First-principles data

With r2SCAN meta-GGA, we obtain for CaMnRuSi2 (space group P4/nmm) a crystallographic density D$_{x}$ of 4.82 g/cm^3, an energy of cohesion of 4.82 eV/atom and a N(E$_{F}$) of 0.35 per eV per atom.
Calculations on VTcF$_{6}$ (space group R$\bar{3}$, no. 148) with PBE+U yield a crystallographic density D$_{x}$ of 3.63 g/cm^3.
Calculations on NiMn$_{4}$Fe$_{3}$O$_{8}$ (space group R$\bar{3}$, no. 148) with PBE+U yield a crystallographic density D$_{x}$ of 5.47 g/cm^3.
Calculations on CsCl-type LuRh with DFT (PBE) yield a crystallographic density D$_{x}$ of 12.15 g/cm^3, a decomposition energy (negative if stable) of -138 meV atom⁻¹, an energy of cohesion of 5.88 eV/atom and a N(E$_{F}$) of 0.39 per eV per atom.
Calculations on Zn$_{2}$GaSe$_{2}$ (space group Pmm2, no. 25) with r2SCAN+rVV10 yield a crystallographic density D$_{x}$ of 5.45 g/cm^3, a decomposition energy (negative if stable) of 97 meV atom⁻¹, an energy of cohesion of 2.93 eV/atom and a N(E$_{F}$) of 0.15 per eV per atom.
With r2SCAN meta-GGA, we obtain for SnBi$_{2}$ (space group R$\bar{3}$m, no. 166) a crystallographic density D$_{x}$ of 7.85 g/cm^3, a decomposition energy (negative if stable) of 39 meV atom⁻¹, an energy of cohesion of 2.57 eV/atom and a N(E$_{F}$) of 0.09 per eV per atom.
Calculations on SrTi(BO$_{3}$)$_{2}$ (space group R$\bar{3}$c, no. 167) with r2SCAN meta-GGA yield a crystallographic density D$_{x}$ of 3.72 g/cm^3, a decomposition energy (negative if stable) of 9 meV atom⁻¹ and an energy of cohesion of 6.64 eV/atom.
Calculations on YMnIn (space group P6$_{3}$/mmc, no. 194) with r2SCAN meta-GGA yield a crystallographic density D$_{x}$ of 6.15 g/cm^3, a decomposition energy (negative if stable) of 32 meV atom⁻¹, an energy of cohesion of 3.63 eV/atom and a N(E$_{F}$) of 0.52 per eV per atom.
Calculations on KGeH3 (space group R3m) with r2SCAN meta-GGA yield a crystallographic density D$_{x}$ of 2.04 g/cm^3, a decomposition energy (negative if stable) of 28 meV atom⁻¹ and an energy of cohesion of 2.50 eV/atom.
With DFT (PBE), we obtain for Zr$_{3}$In (space group Pm$\bar{3}$m, no. 221) a crystallographic density D$_{x}$ of 7.22 g/cm^3, a decomposition energy (negative if stable) of -60 meV atom⁻¹, an energy of cohesion of 5.48 eV/atom and a N(E$_{F}$) of 0.72 per eV per atom.
Calculations on Y$_{3}$Bi$_{4}$O$_{8}$Cl$_{5}$ (space group P4mm, no. 99) with r2SCAN+rVV10 yield a crystallographic density D$_{x}$ of 6.75 g/cm^3 and an energy of cohesion of 5.02 eV/atom.
With r2SCAN meta-GGA, we obtain for V5Mn4Sn (space group P4/mmm) a crystallographic density D$_{x}$ of 6.78 g/cm^3, an energy of cohesion of 4.09 eV/atom and a N(E$_{F}$) of 0.571 per eV per atom.
Calculations on MnTe (space group P-3m1) with r2SCAN+rVV10 yield a crystallographic density D$_{x}$ of 5.06 g/cm^3, a decomposition energy (negative if stable) of 25 meV atom⁻¹ and an energy of cohesion of 3.53 eV/atom. Measurements on MnTe (P63/mmc) find a cohesive energy of 585 kJ/mol (heats of formation). Measurements on MnTe (α, NiAs type, P63/mmc) find a density of 6.08 g/cm³ (293 K, X-ray unit cell volume).
With r2SCAN+rVV10, we obtain for SnGe$_{2}$Br$_{4}$ (space group P$\bar{3}$m1, no. 164) a crystallographic density D$_{x}$ of 4.39 g/cm^3, a decomposition energy (negative if stable) of 45 meV atom⁻¹ and an energy of cohesion of 3.06 eV/atom.
Calculations on Ba3V2O8 (space group R-3m) with r2SCAN meta-GGA yield a crystallographic density D$_{x}$ of 5.16 g/cm^3, a decomposition energy (negative if stable) of -141 meV atom⁻¹ and an energy of cohesion of 6.08 eV/atom. When Ba3V2O8 (R-3m) is measured, the density is 5.14 g/cm³.
With r2SCAN meta-GGA, we obtain for CuCoMnSe$_{4}$ (space group Imma, no. 74) a crystallographic density D$_{x}$ of 6.21 g/cm^3, a decomposition energy (negative if stable) of 17 meV atom⁻¹, an energy of cohesion of 3.63 eV/atom and a N(E$_{F}$) of 0.30 per eV per atom.